Compound  Symmetry  Case  Method  Remark  Result  lab value
wurtzite zinc(II) sulfide  -  -  r2SCANh  -  calculated band-gap energy 3.5 eV  band gap = 3.91 eV (2H, 2 K, gap at Gamma)
SrBiBS4  C2/m  -  GGA-PBEsol  without LO-TO splitting  ω_max(Γ) 893 1/cm  -
SiGe  P-6m2  sheared by +3.6% between the [0001] and [11-20] axes  DD-r2SCANH  -  calculated lowest direct bandgap 1.211 eV  -
NbSnS2Se2  P-6m2  -  rVV10  without LO-TO splitting  ω_max(Γ) 345 1/cm  -
Nb3CN2  Amm2  -  HSE  doubtful: it includes the strain energy of another functional's geometry  heat of formation -1.0 eV per atom  -
Ba2CuO2F  R-3m  (0001)-plane biaxial strain: +2%  HSE  -  calculated band-gap energy 3.7 eV  -
CdPbF6  R-3  (0001)-plane biaxial strain: -1.5%  DD-RSH-CAM  -  calculated band-gap energy 7.5 eV  -
GeAs2STe3  R3m  on the lattice of GeSb2STe3  rVV10  -  minimum optical phonon frequency ω_min at the Γ point (imaginary modes negative) -80.69 1/cm  -